First-principles data

Task: estimate the HSE06 trap levels in a multiphonon trap-assisted tunnelling and Tsu-Esaki device model result for three-coordinate F in the HfO2 layer of a HfO2 (2.1 nm)/SiO2 (1.6 nm) gate stack with an interface dipole of +0.25 V.
Answer: log10 of the gate leakage in A/cm² -4.71